Calculated properties

When an In atom (bonded to 5 O; to 6 O without the defect; 2.59 Å from the defect) at an O vacancy (charge +2; the missing O was bonded to 4 In; nearest metals In at 1.9 Å, In at 2.3 Å, In at 2.6 Å, In at 2.8 Å and In at 3.0 Å) in amorphous In2O3 is calculated with HSE06 on r²SCAN geometries (remark: such values missed their lab check, which had only other elements; a learned potential made the glass), the ¹¹⁵In nuclear quadrupole coupling constant (C_Q) is -169 MHz.

When an In atom (bonded to 6 O at 2.13 to 2.34 Å) in a-InZnO (In:Zn = 5:1) (quenched sample no. 2, free of defects) is calculated with r²SCAN with semicore states (remark: such values missed their lab check, which had only other elements; a learned potential made the glass), the ¹¹⁵In nuclear quadrupole coupling constant (C_Q) is -109 MHz.